cubic magnesium silicide, carbon interstitial defect
functional: the study of a defect (r2SCAN, against HSE06's band edges)
ΔHf of the defect at EF = E_VBM + Eg/2 in its most favorable growth limit: 2.88 eV
interstitial E_f at EF = Eg/2 (elemental chemical potential): 2.88 eV

langasite-type SnGa5La3O14
functional: DFT-PBEsol
ΔHf: -2.46 eV atom⁻¹

orthorhombic CoTbC2 [Amm2, #38]
functional: DFT-r2SCAN
volume per atom: 12.0 Å³ per atom

La2S3 [Pnma], start: r²SCAN
functional: G0W0 from r2SCAN
minimum direct gap from r²SCAN-based G₀W₀: 2.06 eV
smallest vertical gap minus band gap by single-shot GW on r2SCAN orbitals: 0.00 eV
experiment: La2S3 (γ, Th3P4-defect structure, I-43d): optical gap 2.9 eV